## hexagonal YPd2Al3 in P6/mmm, Ni_Al, 1 in every 18 substituted
r2SCAN+rVV10 results
energy of substitution: 0.77 eV

## hexagonal Ti5Ge3 in P63/mcm, Fe_Ti (8-fold site), 1 in every 20 substituted
r2SCAN results
energy of substitution: 1.24 eV